| compound | symmetry | case | theory | result |
|---|---|---|---|---|
| GeBi6Te10 | R-3m, no. 166 | -2.4% biaxial strain in the (0001) plane | rev-vdW-DF2 | strain energy per atom 8.142 meV/atom; half-trace of the in-plane stress tensor (compression negative) -1.624 GPa |
| SiO2 | P21/c | -0.75% biaxial strain in the (100) plane | non-SCC DFTB (tight binding) | strain energy per atom 0.264 meV/atom; half-trace of the in-plane stress tensor (compression negative) -0.167 GPa |
| PbSnS2 | Amm2, no. 38 | +1% biaxial strain in the (001) plane | LDA | strain energy per atom 2.008 meV/atom; half-trace of the in-plane stress tensor (compression negative) 1.408 GPa |
| Cu2CdSiSe2Te2 | Fmm2, no. 42 | -2.25% biaxial strain in the (100) plane, other dimensions held | PET-OMAD-S (machine-learned potential) | strain energy per atom 11.05 meV/atom; half-trace of the in-plane stress tensor (compression negative) -3.367 GPa |
| CrB-type manganese monoboride | - | +2% biaxial strain in the (001) plane | PET-OMat-S (machine-learned potential) | strain energy per atom 8.964 meV/atom; half-trace of the in-plane stress tensor (compression negative) 8.509 GPa |
| C3Si | Pmma, no. 51 | +3% biaxial strain in the (001) plane | r2SCAN | strain energy per atom 26.63 meV/atom; half-trace of the in-plane stress tensor (compression negative) 16.99 GPa |
| 6H-zinc sulfide | - | +1.5% uniaxial strain along [11-20] | SevenNet-l3i5 (machine-learned potential) | strain energy per atom 1.130 meV/atom; uniaxial normal stress (compression negative) 1.192 GPa |
| AuCuO | P21/m | -1% biaxial strain in the (100) plane | r2SCAN | strain energy per atom 0.294 meV/atom; half-trace of the in-plane stress tensor (compression negative) -0.330 GPa |
| tin disulfide | - | 2D sheet, +2.4% biaxial strain in its plane | PET-OMAD-S (machine-learned potential) | strain energy per atom 11.40 meV/atom; mean in-plane stress (σxx + σyy)/2 (negative in compression) 1.891 N/m |
| triuranium octoxide | Cmmm, no. 65 | +2.25% biaxial strain in the (010) plane, other dimensions held | CHGNet 0.3.0 (machine-learned potential) | strain energy per atom 16.16 meV/atom; half-trace of the in-plane stress tensor (compression negative) 7.642 GPa |
| BaNi3 | R-3m, no. 166 | -1.5% biaxial strain in the (0001) plane | MACE-MPA-0 (machine-learned potential) | strain energy per atom 6.313 meV/atom; half-trace of the in-plane stress tensor (compression negative) -3.439 GPa |
| hexagonal WSi2 | P6222 | -1% uniaxial strain along [0001] | vdW-DF3-opt1 | strain energy per atom 1.559 meV/atom; uniaxial normal stress (compression negative) -3.516 GPa |
| MoSi4C5 | R3m, no. 160 | -1% biaxial strain in the (0001) plane | MACE-MPA-0 (machine-learned potential) | strain energy per atom 3.021 meV/atom; half-trace of the in-plane stress tensor (compression negative) -4.496 GPa |
| ordered Cd0.25Hg0.75S | R3m, no. 160 | -1.2% uniaxial strain along [11-20] | Stillinger-Weber (force field) | strain energy per atom 0.885 meV/atom; uniaxial normal stress (compression negative) -0.948 GPa |
| chalcopyrite copper aluminum diselenide | I-42d, no. 122 | +1% uniaxial strain along [001], other dimensions held | SevenNet-l3i5 (machine-learned potential) | strain energy per atom 0.614 meV/atom; uniaxial normal stress (compression negative) 0.880 GPa |
| CsTaAs2O8 | C2/m, no. 12 | -1% biaxial strain in the (010) plane | r2SCAN | strain energy per atom 0.768 meV/atom; half-trace of the in-plane stress tensor (compression negative) -0.446 GPa |